RuCoS4 (space group #14)
functional: r2SCAN
worst-axis ρ_0λ: 66.5 ×10⁻¹⁶ Ω m²
transport spin polarization P_t: 100 %

MgCu4ZnGa2 (space group P4/mmm)
functional: r2SCAN
worst-axis ρ_0λ: 11.9 ×10⁻¹⁶ Ω m²

In5Pd (space group #51)
functional: r2SCAN
worst-axis ρ_0λ: 20.7 ×10⁻¹⁶ Ω m²

Ga3Pd2Mg3 (space group #63)
functional: r2SCAN
worst-axis ρ_0λ: 18.6 ×10⁻¹⁶ Ω m²

Al9Ga2Ca3 (space group #71)
functional: r2SCAN
worst-axis ρ_0λ: 24.5 ×10⁻¹⁶ Ω m²

NiLaN3 (space group #65)
functional: r2SCAN
worst-axis ρ_0λ: 205 ×10⁻¹⁶ Ω m²

Sc2MgCu3 (space group P-3m1)
functional: r2SCAN
worst-axis ρ_0λ: 13.9 ×10⁻¹⁶ Ω m²

AuGdKSe3 (space group #63)
functional: r2SCAN+rVV10
worst-axis ρ_0λ: 172 ×10⁻¹⁶ Ω m²
transport spin polarization P_t: 28 %

Al2Ga4Ba3 (space group #12)
functional: r2SCAN
worst-axis ρ_0λ: 71.4 ×10⁻¹⁶ Ω m²

La3Ba5Se8 (space group #166)
functional: r2SCAN+rVV10
worst-axis ρ_0λ: 27.5 ×10⁻¹⁶ Ω m²

CdAg6F12 (space group #148)
functional: r2SCAN
worst-axis ρ_0λ: 158 ×10⁻¹⁶ Ω m²
transport spin polarization P_t: -100 %

GaZn4Ba5 (space group #123)
functional: r2SCAN
worst-axis ρ_0λ: 27.1 ×10⁻¹⁶ Ω m²

Al3Ag5Ba2 (space group #72)
functional: r2SCAN
worst-axis ρ_0λ: 32.6 ×10⁻¹⁶ Ω m²

double perovskite IrCeSr2O6
functional: r2SCAN
worst-axis ρ_0λ: 313 ×10⁻¹⁶ Ω m²
transport spin polarization P_t: -100 %

SnCoSc3 (space group #194)
functional: r2SCAN
worst-axis ρ_0λ: 63.1 ×10⁻¹⁶ Ω m²

Ca5InAl2 (space group I4/mcm)
functional: r2SCAN
worst-axis ρ_0λ: 41.1 ×10⁻¹⁶ Ω m²
transport spin polarization P_t: 18 %